Calculated properties

Crystal; Space group; Case; Theory; Remark; Result
CuCN; R3m; -; rev-vdW-DF2; -; C44 -0.49 GPa
C6H8N2O3; C2/c, #15; at a pressure of 6 GPa; DFT-LDA; -; electron band mass 2.60 mₑ
BaSrRh2O6; P3m1, #156; -; hybrid DFT (HSE06); doubtful: it includes the strain energy of another functional's geometry; formation energy from the elements -1.67 eV atom⁻¹
KAsHf2O6; Amm2, #38; at a pressure of 3 GPa; PET-MAD-S 1.6+D3(BJ) (machine-learned potential); -; V/N 13.5 Å³ per atom
PbIrF6; R-3, #148; -; SevenNet-l3i5 (machine-learned potential); doubtful: it relaxed to a cell whose proportions differ from the given one's by over 8%; "C44 13.55 GPa; νH 0.221; longitudinal wave speed cL in a polycrystal 2.056 km/s; polycrystalline shear wave velocity 1.230 km/s; θD from the mean sound velocity 153.6 K"
NaRuFeP2; I-4m2, #119; -; WC; -; V/N 14.5 Å³ per atom
ScIrRu2; P4/mmm, #123; -; DFT-LDA; -; V/N 14.3 Å³ per atom
CdHg3S4; Amm2; -; revPBE0; doubtful: it includes the strain energy of another functional's geometry; ΔE relative to the I-42m configuration -0.129 meV per atom